rev-vdW-DF2 predicts that the reaction SiHF2* → SiF2* + H* on Si-terminated ZrSi2(021) (axes c < a < b) (remark: this method missed its lab check) has an E_TS − E_IS, with the adsorbed reactant as initial state of 0.61 eV.
DD-PBE0 on HSE06 geometries gives Hf substituting for Zr adjacent to Cl substituting for O in monoclinic zirconium oxide (charge 0, spin 1/2, on the O site with 3 Zr at a mean 2.09 Å, about C1 symmetry, nucleus: Zr with 7 O at 2.06 to 2.29 Å, 3.12 Å from the atom with the most spin) a N↑ − N↓ in the atom's Voronoi cell of 0.174 electrons.
r²SCAN on r²SCAN+rVV10 geometries predicts that an S atom (bonded to 2 C) of intact adsorbed thiophene on adsorbate-free Ge(100) with buckled Ge-Ge dimers in a p(2×2) arrangement (areal coverage of 0.78 per square nanometer) (remark: less sure, as electrons probably drifted into a level that the hole pulls down) has a Q_Bader of S (final state, incl. core-hole charge) of -0.01 e and a screening electrons gained by the adsorbate with the core hole (Bader count, which overstates charge transfer) of 0.47.
r²SCAN predicts that a Ga dangling bond (backed by three N) with added F near the interface of Si3N4 on the polar faces of GaN (0.6 Å into the GaN from interface 1, the Ga face, (0001), of GaN against Si3N4) (remark: one site in one model; the defect moves or rebonds away from this site; the site was built around H, so may be tight; a lower structure may be missing; the passivant also bonds to other atoms; not checked against measurements) has a binding energy relative to an isolated F atom with the Fermi level at the conduction band minimum of GaN (positive = bound) of 5.60 eV.